1. amorphous SiO2 with 4.1 OH per nm², bis(ethylcyclopentadienyl)ruthenium adsorbed on a full inhibitor layer of 1,2,4-triazole (bound by triazole + OH* → C2H2N3* + H2O; 3.4 per nm²), 1.45 nm² cell, gas at 10 Pa: transition-state theory on HSE06-D3(BJ)//r2SCAN+rVV10 (remark: not checked against measurements; one patch of a glass that a learned potential made; the slab has a lower form; with estimated vibrations) log10 of the fractional coverage of physisorbed or chemisorbed intact molecules in equilibrium with the gas at 250 °C, not counting reactions -7.2
2. Si(100)(2×1)-Cl, one Cl atop each dimer atom, etch step Cl(g) → Cl (on its neighbour Si), with the surface's Ge-Si (the named bond) parted (the first reaction of Cl• near the Ge-Si dimer bond of (*Si)2(*SiCl)GeCl; Ge in place of the reacting Si atom), periodic surface cell, 1.18 nm² in area: r2SCAN+rVV10 (remark: its electronic state is in doubt; the etchant has already bound at the start; the path was followed in a higher electronic state; the saddle may be that of another motion) zero-point correction to the activation barrier (from an intermediate) -0.03 eV